First-principles data

We ran ωB97X-D3(BJ) on the initial complex of Ir(CH2CHCH2)(CO)3 with AlH3 on the gas-phase ligand-exchange pathway to IrH(CO)3 + AlH2(CH2CHCH2) (total electron spin 0) and found that its Ir-C distance (bond that the reaction breaks) is 2.16 Å, its Ir-C Mayer bond order (bond that the reaction breaks) is 1.77, its Al-H distance (bond that the reaction breaks) is 1.61 Å, its Al-H Mayer bond order (bond that the reaction breaks) is 0.95, its Ir-H distance (bond that the reaction forms) is 3.43 Å and its Ir-H Mayer bond order (bond that the reaction forms) is 0.00.
We ran ωB97X-D3(BJ) on the reactant complex of the gas-phase protolysis Ir(EtCp)(cod) + HCOOH → Ir(HCOO)(cod) + EtCpH (singlet; EtCpH: 1-ethylcyclopentadiene, cod: 1,5-cyclooctadiene) and found that its Ir-C distance (bond that the reaction breaks) is 2.19 Å, its Ir-C Mayer bond order (bond that the reaction breaks) is 1.99, its H-O distance (bond that the reaction breaks) is 0.99 Å, its H-O Mayer bond order (bond that the reaction breaks) is 0.85, its Ir-O distance (bond that the reaction forms) is 3.51 Å and its Ir-O Mayer bond order (bond that the reaction forms) is 0.00.